Computed values

Formula, Space group, Case, Theory, Result
HfTiBr3Cl3, #162, (2+2) SL, r2SCAN+D3(BJ), density of states within about 0.4 eV of the Fermi energy 0.396 states/eV per atom
BeCu2SiSe2S2, Amm2, 1 + 1 superlattice, PET-MAD-S 1.6 (machine-learned potential), atomic volume 18.1 Å³/atom
MgGeSb2, #122, -, GLLB-SC, electron effective mass 0.07 m_0
MgTaAu2, #123, -, MACE-MPA-0 (machine-learned potential), GH 45.78 GPa; Young's modulus (Voigt–Reuss–Hill average) 122.2 GPa; C11 172.5 GPa; C12 94.90 GPa; C13 109.6 GPa; C33 140.1 GPa
Sc6Ru4FeCo, Pmma, 2 + 2 superlattice, HSE, calculated energy gap 0.00 eV
Mo2SiP, #26, (1+1) SL, GGA-PBEsol, atomic volume 14.4 Å³/atom
CoIn2, #123, -, PBEsol+DMFT, maximum dynamically screened moment of a d shell in the paramagnetic state 0.221 μB; highest instantaneous on-site magnetic moment of the d electrons 1.403 μB; quasiparticle mass enhancement 1.408
MnNiSeS, #25, (1+1) SL, r2SCAN+rVV10, formation enthalpy -0.39 eV per atom